DFT results

We ran DFT-PBEsol on the (110) surface of VMo3 (Fm-3m) (4.4 Å film) and found that its surface energy is 3.10 J/m². We ran DFT (LDA) on the (010) surface plane of TiNiSi-type GeMnNi (t_film = 7.3 Å) (remark: doubtful: it includes the strain energy of another functional's geometry) and found that its surface energy is 2.38 J/m². We ran DFT (LDA) on the (110) surface plane of Mo2V (Cmcm) (t_film = 12.0 Å) (remark: doubtful: it includes the strain energy of another functional's geometry) and found that its surface energy is 3.71 J/m². We ran DFT-r2SCAN on the (110) surface of GaGe2Bi (I-42d) (4.2 Å film) and found that its surface energy is 0.67 J/m². We ran DFT-HSE06 on the (100) surface plane of InTeZr (I4/mmm) (t_film = 4.0 Å) (remark: doubtful: it includes the strain energy of another functional's geometry) and found that its surface energy is 0.86 J/m². We ran DFT-HSE06 on the (110) surface of HfAg4Zn5 (P4/mmm) (8.7 Å film) (remark: doubtful: it includes the strain energy of another functional's geometry) and found that its surface energy is 1.12 J/m². When the (11-20) surface plane of CInTiV (P6_3mc) (t_film = 6.1 Å) is calculated with MACE-MPA-0 (machine-learned potential), the surface energy is 2.04 J/m². We ran r²SCAN+D3(BJ)-ATM on the (11-20) surface plane of ordered Mg0.5Cd0.5S (R3m) (t_film = 8.1 Å) and found that its surface energy is 0.65 J/m². When the (110) surface of InAl5 (P4/mmm) (8.3 Å film) is calculated with DFT-HSE06 (remark: doubtful: it includes the strain energy of another functional's geometry), the surface energy is 0.70 J/m². When the (010) surface plane of barite-type BF4K (t_film = 8.2 Å) is calculated with PET-MAD-S 1.6 (machine-learned potential), the surface energy is 0.24 J/m². We ran DFT-PBEsol on the (11-20) surface plane of AuC2InTi4 (P-6m2) (t_film = 4.6 Å) and found that its surface energy is 2.30 J/m². When the (11-20) surface plane of N3ScY2 (P-3m1) (t_film = 5.0 Å) is calculated with DFT (LDA) (remark: doubtful: it includes the strain energy of another functional's geometry), the surface energy is 2.91 J/m². We ran DFT-PBEsol on the (0001) surface plane of Co3Ta (P6_3/mmc) (t_film = 8.2 Å) and found that its surface energy is 2.91 J/m². We ran MACE-MPA-0 (machine-learned potential) on the (101) surface plane of ordered W1.5Mo0.5Cr (P4/mmm) (t_film = 11.6 Å) and found that its surface energy is 3.46 J/m². When the (11-20) surface plane of AuCrTe2 (R-3m) (t_film = 3.9 Å) is calculated with PBEsol+SOC (remark: doubtful: it includes the strain energy of another functional's geometry), the surface energy is 0.41 J/m². We ran BLYP on the (010) surface plane of AgGaSr2 (Amm2) (t_film = 6.8 Å) (remark: doubtful: it includes the strain energy of another functional's geometry) and found that its surface energy is 0.59 J/m².